Q: What does PBE+D3(BJ) give for NbSn3Se8 in P-6m2 (+2.4% uniaxial strain along [11-20])?
A: The density of states within about 0.4 eV of the Fermi level is 0.467 states/eV per atom, the energy relative to the unstrained cell is -0.109 meV/atom and the uniaxial stress, positive in tension is 0.749 GPa.